DFT results

formula, case, theory, remark, ¹⁷O quadrupolar coupling constant C_Q [MHz], asymmetry ηQ of the quadrupole coupling tensor
non-crystalline InGaZnO4, "O atom (bonded to 1 In and 3 Zn; 3.61 Å from the defect) at an O vacancy holding one H (charge -1; as H on metal; the missing O was bonded to 2 Ga and 1 Zn; nearest metals Ga at 1.6 Å, Zn at 1.6 Å, Ga at 1.9 Å, Zn at 3.6 Å and Ga at 3.8 Å)", DFT (r2SCAN), "such values missed their lab check; a learned potential made the glass; metals trap two of the electrons, and in HSE06 such forms are almost never as stable as charge +1; includes a lasting rearrangement of the glass", 0.83, 0.19